DFT results

crystal, symmetry, system, theory, remark, result
(001) tetragonal Pt8Sn surface, I4/mmm, d_slab = 5.9 Å, r2SCAN, -, density of states within about 0.2 eV of the Fermi level 1.015 states/eV per atom
(110) orthorhombic CoNiSi surface, Pnma, d_slab = 7.3 Å, PBEsol, -, density of states within about 0.2 eV of the Fermi level 0.936 states/eV per atom; spin polarisation near the Fermi level -15.35 %; largest spin moment on one atom 1.175 μB
monoclinic NbW4S5Se5, Cm, "two-dimensional structure, 1-layer", rev-vdW-DF2, "doubtful: the average over energy may be far from the value at the Fermi level itself, and can even change the other way", density of states within about 0.2 eV of the Fermi level 0.302 states/eV per atom
V2Sn, I4/mmm, -, mBEEF, -, density of states within about 0.2 eV of the Fermi level 0.653 states/eV per atom; mean Fermi velocity 3.191 10⁵ m/s